DFT results

compound  symmetry  system  method  remark  net spin moment of the cell [μB]  largest spin moment on one atom [μB]
Al2PAs  R3m  neutral As vacancy (V_As), +1.2% biaxial strain in the (0001) plane (cubic {111}), 52-atom supercell  rSCAN  -  1  0.142
strontium hydride bromide  P4/nmm  neutral Br vacancy (V_Br), 24 atoms per supercell  PBEsol  -  0.999  0.028
GaAlN2  P3m1  neutral Ga vacancy (V_Ga), 36 atoms per supercell  PBEsol  -  3.002  0.424
6H-zinc sulfide  P6_3mc  Cl atom occupying a S lattice site (Cl_S) (site 2 of 3), 16.7% Cl-doped  PBEsol  doubtful  0.225  0.070
zinc oxide  -  P atom occupying an O lattice site (P_O), 1/18 substitution  LDA  -  0.994  0.419
GaAl3P3As  Pmm2  neutral P vacancy (site 3 of 3), 32-atom cell  PBEsol+D3(BJ)  doubtful  0.334  0.032
SnGe2Si3N8  C2  neutral Ge vacancy (V_Ge), 28 atoms per supercell  r2SCAN+D3(BJ)  -  4  0.567
CFTS  Fmm2  Al atom occupying a Sn lattice site (Al_Sn), 1/4 substitution  PBE  doubtful  0.243  3.280
CsY2CAs  P4mm  P atom occupying a C lattice site (P_C), 1/6 substitution  vdW-DF-C09  doubtful  0.245  0.040
hafnium germanate  C2/c  Sb atom occupying a Hf lattice site (Sb_Hf), 1/4 substitution  r2SCAN  doubtful: the moment doesn't fit the electron count, so bands are partly filled on this k-mesh  0.780  0.229
H2InCrO4  Pm  neutral H self-interstitial (H_i), 32 atoms per supercell  PBE  -  12.93  3.118
Ge7Si  P3m1  P atom occupying a Si lattice site (P_Si), 1/4 substitution  PW91  doubtful  0.025  0.005